First-principles data

When NiScPa$_2$S$_5$ (space group Cmc2$_1$) is calculated with r2SCAN, the first-neighbor distance r(Ni–S) is 2.15 Å, the first-neighbor distance r(Sc–S) is 2.54 Å and the first-neighbor distance r(Pa–S) is 2.74 Å.
When SrCuSbOSe$_2$ (space group P2$_1$/m) is calculated with r2SCAN, the effective hole mass parallel to b is 1.5 m_0, the hole effective mass at 11° from the a axis is 2.8 m_0 and the m$_h$* (11° from c*) is 6.6 m_0.